First-principles data

## gas-phase reaction Ba(dmae)2 → Ba(dmae) + dmae, dmae: 2-dimethylaminoethoxo
PBE0-D3(BJ) results
Ba-O distance to the leaving ligand in the reactant: 2.341 Å
Ba-N distance to the leaving ligand in the reactant: 2.878 Å
total Wiberg-Mayer bond order to the leaving ligand: 0.37
Bader charge on the leaving ligand in the reactant: -0.77 e
electronic dissociation energy to unrelaxed fragments: 446 kJ/mol

## the gas-phase reaction Ba(OMe)2 → Ba(OMe) + OMe
PBE0-D3(BJ) results
Ba-O distance to the leaving ligand in the reactant: 2.253 Å
total Wiberg-Mayer bond order to the leaving ligand: 0.32
relaxed force constant of the bond that breaks: 176 N/m
Bader charge on the leaving ligand in the reactant: -0.79 e
electronic dissociation energy to unrelaxed fragments: 380 kJ/mol

## gas-phase reaction Ba(OtBu)2 → Ba(OtBu) + OtBu
PBE0-D3(BJ) results
Ba-O distance to the leaving ligand in the reactant: 2.252 Å
total Wiberg-Mayer bond order to the leaving ligand: 0.34
relaxed force constant of the bond that breaks: 175 N/m
Bader charge on the leaving ligand in the reactant: -0.79 e
electronic dissociation energy to unrelaxed fragments: 389 kJ/mol